With DFT-PBEsol, we obtain for Sn3Si4 in R3m a unit cell dimension a of 4.136 Å and a c-axis length of 72.79 Å.